Computed values

Formula	Case	Method	Remark	Slab energy in excess of the bulk crystal and free H2O at 0 K, divided by the total area of both surfaces [J/m²]	E_form from bulk monoclinic P21/c and free molecular H2O at 0 K [meV per cation]
free-standing (001) slab of polar orthorhombic (Pca21) Hf0.5Zr0.5O2 with 6 cation layers	polar along c, alternating Hf/Zr cation planes, 26 Å² surface cell with 3 H2O added per face, faces named after the polarization direction as cut	one-shot HSE06 on r2SCAN+rVV10 orbitals and geometries	not checked against measurements; the film left that phase as it relaxed, and what it became depends on the search	-0.420	-48.8